Simulation summary

gas-phase dissociative ionization e⁻ + MoCl4(NCMe) → MoCl4 + MeCN⁺ + 2 e⁻, NCMe: acetonitrile
functional: ωB97M-V//ωB97X-D3(BJ)
remark: not checked against measurements
thermochemical threshold energy at 0 K: 12.68 eV

gas-phase dissociative ionization e⁻ + nPrNH2 → CH3CH2CH2NH + H⁺ + 2 e⁻, parent molecule: propylamine
functional: ωB97M-V//ωB97X-D3(BJ)
thermochemical threshold energy at 0 K: 17.63 eV

gas-phase dissociative electron attachment e⁻ + GeCl3(StBu) → GeCl3 + StBu⁻
functional: ωB97M-V//ωB97X-D3(BJ)
remark: not checked against measurements
thermochemical threshold energy at 0 K: 1.03 eV

gas-phase dissociative ionization e⁻ + Cu(OH)(dmap) → Cu(OH) + dmap⁺ (rearranged) + 2 e⁻, dmap: 1-dimethylamino-2-propoxo
functional: PBE0-D3(BJ)//ωB97X-D3(BJ)
remark: not checked against measurements
thermochemical threshold energy at 0 K: 8.20 eV

gas-phase dissociative electron attachment e⁻ + Ta(NtBu)H → TaH + NtBu⁻
functional: ωB97M-V//ωB97X-D3(BJ)
remark: not checked against measurements; a ground state's spin is unsure; spin-contaminated; lacks the spin-orbit correction
thermochemical threshold energy at 0 K: 5.69 eV

gas-phase dissociative ionization e⁻ + GeMeI3 → GeMeI2⁺ + I + 2 e⁻
functional: ωB97M-V//ωB97X-D3(BJ)
remark: not checked against measurements
thermochemical threshold energy at 0 K: 9.75 eV

dissociation of an isolated Ge(O)H2 molecule into GeH2 and O⁻ upon capture of a free electron
functional: B2GP-PLYP-D3(BJ)//ωB97X-D3(BJ)
remark: not checked against measurements
thermochemical threshold energy at 0 K: 3.24 eV

gas-phase dissociative electron attachment e⁻ + AgCl(PMe3) → Ag(PMe3) + Cl⁻
functional: B2GP-PLYP-D3(BJ)//ωB97X-D3(BJ)
remark: not checked against measurements
thermochemical threshold energy at 0 K: 1.03 eV

the gas-phase dissociative electron attachment e⁻ + B2(OH)4 → HOB(OH)B(O)OH + H⁻, parent molecule: tetrahydroxydiboron
functional: ωB97M-V//ωB97X-D3(BJ)
remark: not checked against measurements
thermochemical threshold energy at 0 K: 3.77 eV

AlCl⁻ formation by electron attachment to gas-phase AlHCl with loss of a neutral hydrogen atom
functional: B2GP-PLYP-D3(BJ)//ωB97X-D3(BJ)
remark: not checked against measurements
thermochemical threshold energy at 0 K: 1.38 eV

gas-phase dissociative ionization e⁻ + AuMe(PMe3) → AuMe + PMe3⁺ + 2 e⁻
functional: ωB97M-V//ωB97X-D3(BJ)
remark: not checked against measurements
thermochemical threshold energy at 0 K: 9.79 eV

dissociation of an isolated HfClBr molecule into HfCl and Br⁻ upon capture of a free electron
functional: r2SCAN-D4//ωB97X-D3(BJ)
remark: not checked against measurements
thermochemical threshold energy at 0 K: 1.41 eV

gas-phase dissociative ionization e⁻ + ZrCp(OH) → ZrCp + OH⁺ + 2 e⁻
functional: CCSD(T)//ωB97X-D3(BJ)
remark: not checked against measurements; a ground state's spin is unsure
thermochemical threshold energy at 0 K: 18.73 eV

gas-phase dissociative ionization e⁻ + Ta(CH2Ph)Cl4 → TaCl4 + CH2Ph⁺ + 2 e⁻
functional: PBE0-D3(BJ)//ωB97X-D3(BJ)
remark: not checked against measurements
thermochemical threshold energy at 0 K: 9.26 eV

TaCl3(NSi2H6)⁺ formation from gas-phase TaCl4(NSi2H6) (e⁻ + TaCl4(NSi2H6) → TaCl3(NSi2H6)⁺ + Cl + 2e⁻)
functional: r2SCAN-D4//ωB97X-D3(BJ)
remark: not checked against measurements
thermochemical threshold energy at 0 K: 10.30 eV

the gas-phase dissociative ionization e⁻ + SnCl3(NMe2) → SnCl3⁺ + NMe2 + 2 e⁻
functional: ωB97M-V//ωB97X-D3(BJ)
remark: not checked against measurements
thermochemical threshold energy at 0 K: 11.15 eV